DFT results

| compound | symmetry | case | experiment | method | remark | result |
|---|---|---|---|---|---|---|
| Li₂AuGe | F4̄3m | neutral vacancy on the lithium sublattice (V_Li) (next to 4 Ge and 4 Li), pure-element reservoirs, 32-atom supercell | - | PBE | - | defect formation energy 0.9 eV |
| CuAu-I ordered In₀.₅Ga₀.₅As | - | neutral vacancy on the arsenic sublattice (V_As), pure-element reservoirs, 32-atom supercell | - | MACE-MPA-0+D3(BJ) (machine-learned potential) | - | defect formation energy 2.0 eV |
| Sn3PtSe8 | C2/m | sheet, 1 layer | - | HSE06@PBE | - | calculated smallest direct gap 1.447 eV |
| germanium(II) selenide | - | 2D sheet | - | PBE | - | ionization potential 4.5 eV |
| Cd3S2Se | P3m1 | As substituting for Se (site 2 of 2), 25% As | - | PBEsol | doubtful | net spin moment of the cell 0.203 μB; largest spin moment on one atom 0.065 μB |
| 15R-carborundum | - | antimony atom occupying a silicon lattice site (Sb_Si) (site 1 of 5), 1 out of 20 | undoped SiC (15R, R3m): band gap 3.0 eV (indirect) | PBE+D3(BJ) | - | calculated widest gap near the Fermi level 1.884 eV; calculated gap between filled and empty levels 0.000 eV |
| BaCaBi₂S₄F₂ | - | 2D sheet | - | PBEsol | - | electron affinity 4.4 eV |
| Zr₂Pt₃S₂Se₈ | P3̄m1 | bromine atom occupying a sulfur lattice site (Br_S), 1 out of 6 | - | vdW-DF | - | density of states within about 0.4 eV of the Fermi level 0.191 states/eV per atom |
| Al₃PAs₂ | Cm | - | - | PBE | - | lattice constant a 17.42 Å; lattice constant b 4.004 Å; lattice constant c 8.010 Å |
| TiIrSi2 | Pmn21 | - | - | PW91 | doubtful: it includes the strain energy of another functional's geometry | energy of formation -0.6 eV per atom |
| Ga4PAs3 | R3m | (11-20) surface, 6.0 Å film | - | PBE | - | mean distance to the nearest neighbour 2.435 Å; distance between the film's outermost nuclei 4.571 Å; shortest distance between two atoms 2.347 Å |
| zinc-blende CdS | F-43m | (110) surface, 16.7 Å film | - | r2SCAN | doubtful: it includes the strain energy of another functional's geometry | surface energy 0.5 J/m² |
| ordered Ge₀.₅Si₀.₅O₂ (001) surface | P2₁/c | 7.1 Å thick film | - | HSEsol | - | electron affinity 3.7 eV |
| AsTe | P6₃/mmc | - | - | LDA | - | density of states within about 0.4 eV of the Fermi level 0.524 states/eV per atom |
| ordered Hf₀.₅Zr₀.₅S₂ | C2/m | 2D sheet, 1 ML | - | MACE-MPA-0+D3(BJ) (machine-learned potential) | - | energy of formation -1.6 eV per atom |
| Al₅InP₆ | Cm | - | - | MACE-MPA-0+D3(BJ) (machine-learned potential) | - | energy of formation -0.5 eV per atom |